Q: What does r2SCAN+rVV10, averaged at 300 K give for Cl3Sc2Se3Y (Pmmn)?
A: The direction-averaged hole mass is 0.64 m0.

Q: What does r2SCAN, averaged at 300 K give for Ca2Cl4PtTe2 (P-3m1)?
A: The direction-averaged hole mass is 1.21 m0.

Q: What does r2SCAN+rVV10, averaged at 300 K give for Pb3SnS3I2 (P3m1)?
A: The direction-averaged hole mass is 0.25 m0.

Q: What does r2SCAN+rVV10, averaged at 300 K give for ScGaN2 (P3m1)?
A: The direction-averaged hole mass is 0.83 m0.